First-principles data

With rVV10, we obtain for In₃Ga₂AlSb₆ [No. 8] (remark: doubtful: it includes the strain energy of another functional's geometry) an E_form of -0.1 eV atom⁻¹.
Calculations on AuCu₂ [No. 139] with DFT-PBE (remark: doubtful: it includes the strain energy of another functional's geometry) yield an E_form of 0.0 eV atom⁻¹.